First-principles data

detailed balance with unit sticking on rev-vdW-DF2 predicts that Ru(dmbd)(CO)3 adsorbed on Ru(0001) (dmbd: 2,3-dimethylbutadiene) (remark: this method missed its lab check on binding energies; a ligand is bound by another atom than usual; some starts fell apart, so it may be short-lived) has a log₁₀ of the desorption rate coefficient in s⁻¹ at 200 °C of -20.1, a log₁₀ of the desorption rate coefficient in s⁻¹ at 300 °C of -13.1 and a log₁₀ of the desorption rate coefficient in s⁻¹ at 400 °C of -8.2.
detailed balance with unit sticking on RPBE//rev-vdW-DF2 gives CH3Cl* on Mo(321) (remark: the same calculation in rev-vdW-DF2 missed its lab check on binding energies) a log₁₀ of the desorption rate coefficient in s⁻¹ at 200 °C of 13.1, a log₁₀ of the desorption rate coefficient in s⁻¹ at 300 °C of 13.4 and a log₁₀ of the desorption rate coefficient in s⁻¹ at 400 °C of 13.5.